Simulation summary

MgO, iron dopant on a magnesium site, charge 0, spin 2, about C2h symmetry, nucleus: Mg with 6 O at 2.09 to 2.10 Å, 4.22 Å from the atom with the most spin, mean of 2 alike by HSE06 => ²⁵Mg nuclear quadrupole coupling constant -0.20 MHz, local spin population from Voronoi analysis 0.004 electrons, s-orbital spin population in the atom's PAW sphere 0.001 electrons, p-orbital spin population in the atom's PAW sphere 0.001 electrons
HfO2 [Pca21], Mg on Hf's site next to a vacancy of O, charge -1, spin 1/2, on the O site with 3 Hf at a mean 2.10 Å, about C1 symmetry, nucleus: Mg with 6 O at 2.10 to 2.47 Å, part of the defect, 3.95 Å from the atom with the most spin by HSE06 (remark: the electron may be partly the host's own) => ²⁵Mg nuclear quadrupole coupling constant -7.52 MHz, nuclear quadrupole coupling asymmetry η 0.64, local spin population from Voronoi analysis 0.128 electrons, s-orbital spin population in the atom's PAW sphere 0.005 electrons, p-orbital spin population in the atom's PAW sphere 0.005 electrons, d contribution to the site's PAW-sphere spin magnetisation 0.002 electrons
β-Si3N4 [P63/m], B on Si's site next to Mg on Si's site, charge -2, spin 1/2, about Cs symmetry, nucleus: Mg with 4 N at 1.93 to 2.00 Å, part of the defect, 2.0 Å from the atom with the most spin by r2SCAN on HSE06 geometries => ²⁵Mg nuclear quadrupole coupling constant -6.03 MHz, local spin population from Voronoi analysis -0.001 electrons
theta-Al<sub>2</sub>O<sub>3</sub>, hydrogen–magnesium defect pair (H<sub>i</sub>–Mg<sub>Al</sub>), charge -1, spin 1/2, on the Al site with 6 O at a mean 1.93 Å, about C1 symmetry, nucleus: Mg with 6 O at 1.97 to 2.12 Å, part of the defect, 2.52 Å from the atom with the most spin by r2SCAN on HSE06 geometries (remark: this charge is never the stable one) => ²⁵Mg nuclear quadrupole coupling constant 5.56 MHz, local spin population from Voronoi analysis -0.002 electrons
anatase TiO2 [I41/amd], F on O's site next to Mg on Ti's site, charge 0, spin 1/2, about C2v symmetry, nucleus: Mg with 5 O at 2.03 to 2.17 Å and 1 F at 2.08 Å, part of the defect, 2.17 Å from the atom with the most spin by HSE06 (remark: this charge is never the stable one) => ²⁵Mg nuclear quadrupole coupling constant 7.00 MHz, nuclear quadrupole coupling asymmetry η 0.04, local spin population from Voronoi analysis -0.002 electrons, s-orbital spin population in the atom's PAW sphere -0.001 electrons, p-orbital spin population in the atom's PAW sphere -0.001 electrons